First-principles data

AuPb3 [I-42m], (101) surface, 8.0 Å film by HSE12s (remark: doubtful: it includes the strain energy of another functional's geometry) => E_surf 0.39 J/m²
tungsten monoboride (WB) [P2₁/m] by MS-PBEl => mean density of states in a window of roughly ±0.4 eV centred on E_F 0.376 states/eV per atom
D022 vanadium trialuminide [I4/mmm], Co_V, sublattice concentration 1/9 by MS-PBEl => mean density of states in a window of roughly ±0.4 eV centred on E_F 0.285 states/eV per atom
Pd₄Au₅ [I4/mmm], (1 0 0) surface plane, thickness t = 12.8 Å by r2SCAN meta-GGA => E_surf 1.56 J/m²
hexagonal yttrium disilicide, Ge_Si, sublattice concentration 1/16 by r2SCAN meta-GGA => substitution energy E_sub 0.13 eV
Y₅S₆ [C2/m], (0 1 0) surface plane, thickness t = 5.8 Å by r2SCAN meta-GGA => mean nearest-neighbor separation 2.704 angstrom, separation of the film's two opposite outermost atomic planes 4.128 angstrom, shortest interatomic distance 2.648 angstrom
Cr2CuN [Pmmn] by DFT-LDA => calculated band gap 0.00 eV
SrTa4O11 [P6322], Fe substituting for Ta (site 2 of 2), 1 in 8 by DFT (PBEsol) => total magnetic moment per cell 3 μB, largest atomic spin magnetic moment 2.132 μB
LiMgCl₂Br [P2₁/m], (0 0 1) surface plane, thickness t = 9.0 Å by r2SCAN meta-GGA => E_surf 0.26 J/m²
SrCaMg8Ge6 [I4/mmm] by revTPSS => calculated band gap 0.00 eV
stannite-type SnHgCu₂Se₄, Re incorporated on the Sn sublattice, 1 of 4 replaced by N12 (remark: doubtful: it includes the strain energy of another functional's geometry) => substitution energy E_sub 2.45 eV
Si₅CGe₄ [I4̄], B_Si (next to 1 C), sublattice concentration 1/15 by mTASK => calculated widest gap in the density of states around E_F 1.022 eV, calculated energy gap between occupied and unoccupied states 0.000 eV
Ta₃NbTi₂C₆ [P3m1] by DFT (PBEsol) => mean density of states in a window of roughly ±0.4 eV centred on E_F 0.323 states/eV per atom
La8Ge5As [I-4] by r2SCAN meta-GGA => a 9.369 angstrom, lattice constant c 9.358 angstrom
uranyl fluoride (UO₂F₂) [R3̄m], free-standing 2D crystal, 3 monolayers by HISS => calculated direct gap E_g,dir 6.444 eV, hole conductivity effective mass (directional harmonic mean) 5.496 m0
Ba2BiI [R-3m], (10-10) surface, 13.1 Å film by HSE06 hybrid DFT (remark: doubtful: it includes the strain energy of another functional's geometry) => E_surf 0.60 J/m²
NbNi [P4/mmm], (101) surface, 13.2 Å film by HSE06 hybrid DFT (remark: doubtful: it includes the strain energy of another functional's geometry) => E_surf 2.39 J/m²
hcp aluminum [P6₃/mmc], Au_Al, sublattice concentration 1/36 by WC (remark: doubtful) => mean density of states in a window of roughly ±0.4 eV centred on E_F 0.376 states/eV per atom
B5P2AsSb2 [C2] by SG4 => hole conductivity effective mass (directional harmonic mean) 0.304 m0
indium(I) selenide (In₂Se) [Cmcm], (0 0 1) surface plane, thickness t = 15.0 Å by r2SCAN meta-GGA => mean density of states in a window of roughly ±0.2 eV centred on E_F 0.168 states/eV per atom
CaCu2Si [R-3m] by PET-OMat-S (machine-learned potential) => average volume per atom 18.0 Å³ per atom
Ti₄AlC₂S [P6̄m2] by optB88-vdW => mean density of states in a window of roughly ±0.4 eV centred on E_F 0.361 states/eV per atom
W₃MoS₂Te₆ [Pmm2], neutral S_W (site 2 of 3), 48-atom simulation cell, with respect to the elemental phases by PET-OMAD-S (machine-learned potential) (remark: doubtful: it includes the strain energy of another functional's geometry) => formation energy 3.30 eV
Hf₃Zr₂S₉Te [Cm], free-standing 2D crystal, 2 monolayers by HSE06+D3 => calculated direct gap E_g,dir 0.805 eV
La6AlSb2 [P-62m] by rMS-RPBEl (remark: doubtful: it includes the strain energy of another functional's geometry) => heat of formation -0.69 eV per atom
stannite-type CZTSe, Co_Cu, sublattice concentration 1/8 by PBEsol+SOC (remark: doubtful: the moment doesn't fit the electron count, so bands are partly filled on this k-mesh) => total magnetic moment per cell 2.369 μB, largest atomic spin magnetic moment 1.925 μB, magnitude of the largest atomic orbital magnetic moment 0.216 μB
SrCaAuAl [Amm2], neutral V_Ca, 24 atoms/cell by DFT-LDA => mean density of states in a window of roughly ±0.4 eV centred on E_F 0.745 states/eV per atom
InSbSe [Cm], Te substituting for Se (site 2 of 2), 1 in 12 by GW (G0W0 from r2SCAN) => calculated widest gap in the density of states around E_F 1.727 eV, calculated energy gap between occupied and unoccupied states 1.727 eV
Sc₄AuGa₃ [P4/mmm], (1 1 0) surface plane, thickness t = 9.4 Å by HSE06 hybrid DFT => calculated band gap 0.00 eV
NaTi₇Al₄N₄ [Pm], close dopant pair by HSE06 hybrid DFT (remark: doubtful: it includes the strain energy of another functional's geometry) => pair interaction energy (negative = attractive) -0.019 eV
Ti3ZnAl [Cmcm] by r2SCAN meta-GGA => average volume per atom 16.0 Å³ per atom
Cd₅ZnTe₆ [R3], Se_Te (site 3 of 4), sublattice concentration 1/12 by PBEsol+D3(BJ) (remark: doubtful: it includes the strain energy of another functional's geometry) => substitution energy E_sub -0.55 eV